compound, functional, calculated direct band gap [eV]
beta-strontium orthosilicate, HSE06, 6.37